In3GaTa4O16 in C2, on the lattice of In3GaV4O16
functional: PBEsol
orientationally averaged effective hole mass (harmonic average): 2.461 mₑ

Al3In2N5 in Immm, in the Sc3In2N5 lattice
functional: PBEsol
orientationally averaged effective hole mass (harmonic average): 0.615 mₑ